DFT results

1. Sn on Zn's site near the interface of amorphous Al2O3 on amorphous InGaZn4O7, 0.3 Å into the amorphous Al2O3 from interface 2, at a site bonded to 3 O: HISS (remark: one site in one model; shallow levels aren't counted) stable charge with the Fermi level at the VBM of amorphous InGaZn4O7 2 e, stable charge with the Fermi level at the CBM of amorphous InGaZn4O7 0.00 e
2. nitrogen substituting for oxygen together with added hydrogen near the amorphous HfO$_2$/amorphous InGaZn$_4$O$_7$ interface, distance from interface 1 into the amorphous InGaZn$_4$O$_7$: 2.7 Å: TASK (remark: one site in one model; shallow levels aren't counted; the passivant doesn't stay bonded at the defect; includes a wider rearrangement of the stack; its depth differs with its charge) stable charge with the Fermi level at the VBM of amorphous InGaZn4O7 5 e